## Sn₂GaAu₂Sb (#115)
RPBE+SOC results
calculated band gap Eg: 0.0 eV

## Ga₁₃C₂ (#166), (112̄0)-oriented surface, 7.6 Å slab
r²SCAN results
calculated band gap Eg: 0.0 eV

## MgHfO3 (R3c)
GW (G0W0 from PBEsol) results
remark: doubtful: the step to a band edge, which was taken from another method's bands, may not hold here
calculated band gap Eg: 7.1 eV

## lithium zinc phosphide, (110) slab, ~14 Å thick, outermost Li replaced by Cu
r²SCAN results
calculated band gap Eg: 0.8 eV

## Si6Sn3Ge2C (P3)
r²SCAN results
calculated band gap Eg: 0.2 eV

## RuMn₂Ge (#40), (1 0 0)-oriented surface, 4.1 Å slab
RPBE results
calculated band gap Eg: 0.0 eV

## ilmenite sodium antimonate
GGA-PBEsol results
calculated band gap Eg: 2.8 eV
experiment: band gap = 3.6 eV (ilmenite)

## ordered Zn₀.₅Cd₀.₅GeP₂ (#82)
WC results
calculated band gap Eg: 1.0 eV